Simulation summary

crystal, system, theory, remark, Ca 2p binding energy shift with respect to the pristine bulk [eV]
fluorite CaF2, "La_Ca defect, charge +1, atom: Ca with 8 F at 2.31 to 2.40 Å, 3.9 Å from the defect", HSE06 ΔSCF on r2SCAN geometries, "such values missed their lab check, which had only other elements", 0.53